Calculated properties

According to LDA, TiSn2Se6 (titanium tin selenide) (P-31m, trigonal) has a density of states within about 0.2 eV of the Fermi level of 0.459 states/eV per atom.

According to HISS, Ca2NI (P63/mmc) (at 0.5 GPa) has a calculated band gap of 3.9 eV.

At the r2SCAN level, BaPb3Se4 (Cmmm) (on the lattice of SrPb3Se4) (remark: without LO-TO splitting) shows a highest zone-center phonon frequency of 161 cm⁻¹.

According to PBEsol, Ti2GeSi (Pmma, orthorhombic) (remark: without LO-TO splitting) has a highest zone-center phonon frequency of 408 cm⁻¹.

According to r2SCAN+rVV10, BaFeSeO6 (P312) (on the lattice of BaFeTeO6) (remark: doubtful: a control may not isolate what it is meant to, or may not be quite as described) has a largest spin moment on one atom of 1.792 μB.

According to PET-OMat-S (machine-learned potential), CaMg3H4N4 (P2) has a formation energy of -0.7 eV per atom.

According to HSE06, intermetallic MgVPd2 (P4/mmm, tetragonal) (remark: without LO-TO splitting) has a highest zone-center phonon frequency of 283 cm⁻¹.

At the r2SCAN level, 3R-copper indium oxide shows a lowest optical phonon at the zone centre (negative if imaginary) of 127.4 cm⁻¹.

According to r2SCAN+rVV10, intermetallic MgV2Rh3 (P4/mmm, tetragonal) (in the MgTi2Rh3 lattice) has a density of states within about 0.2 eV of the Fermi level of 0.868 states/eV per atom, a spin polarisation near the Fermi level of 85.43 % and a largest spin moment on one atom of 1.268 μB.

According to HISS, VSnS2Te2 (P3m1) has a calculated band gap of 0.0 eV.

At the r2SCAN+rVV10 level, intermetallic NiIr2 (P-3m1, trigonal) (in the RuIr2 lattice) shows a net magnetic moment of 0.3 μB per atom.

According to PBEsol, MgRh2CuB (magnesium rhodium copper boride) (P4/mmm, tetragonal) (in the MgRh2PtB lattice) (remark: doubtful) has a resistivity from phonons at 300 K (in the basal plane) of 45.64 μΩ cm, a resistivity from phonons at 300 K (along c) of 40.18 μΩ cm, an electron-phonon coupling constant λ of 0.185 and an electrons' mean free path at 300 K of 14.84 nm.

According to MACE-MPA-0 (machine-learned potential), Fe4HfSi3 (P4/mmm) (-3% biaxial strain in the (001) plane) (remark: without LO-TO splitting) has a highest zone-center phonon frequency of 369 cm⁻¹.

According to r2SCAN, Zr3MoRu2 (P4/mmm) (remark: without LO-TO splitting) has a highest zone-center phonon frequency of 265 cm⁻¹.

At the EV93 level, GaSbSe4 (P-42c, tetragonal) shows a mean electronic relative permittivity of 5.757 and a long-wavelength refractive index (mean over directions) of 2.399.

According to HSE06, MgCdZn2S4 (magnesium cadmium zinc sulfide) (P-42m, tetragonal) ((001)-plane biaxial strain: +1%) has a volume of 22 Å³ per atom.

According to optB88-vdW, Ba2RuTlO6 (Fm-3m) (remark: not the ground state) has a net magnetic moment of 0.3 μB per atom.

At the AM05 level, MoRh2Zn (P4/mmm) shows a volume of 14 Å³ per atom.

According to r2SCAN+rVV10, Cs2Pb2I2Cl3Br (Amm2) (+1.8% shear strain between [100] and [001]) has a calculated band gap of 2.1 eV.

At the mBEEF level, YClI2 (C2/m, monoclinic) shows a hole mass (harmonic mean over directions) of 1.219 m_e.

According to MACE-MPA-0 (machine-learned potential), intermetallic MgZr2Ti (P4/mmm, tetragonal) has an elastic constant C44 of 63.67 GPa, a Poisson's ratio (Hill average) of 0.302, a longitudinal speed of sound in a polycrystal of 4.988 km/s, a transverse speed of sound in a polycrystal of 2.658 km/s and an elastic Debye temperature of 317.9 K.

At the HISS level, intermetallic Ba2SrLa3Ca6 (I4mm, tetragonal) shows a density of states within about 0.4 eV of the Fermi level of 1.167 states/eV per atom.

At the HISS+SOC level, Ag2Ga2STe3 (C2, monoclinic) shows a calculated band gap of 1.7 eV.

At the PBEsol level, intermetallic CoNiCuSn (Pmmm, orthorhombic) shows a density of 9.827 g/cm³, a mean distance to the nearest neighbour of 2.574 Å, a mean distance from Ni to its 12 nearest neighbours of 2.620 Å and a mean distance from Co to its 12 nearest neighbours of 2.620 Å.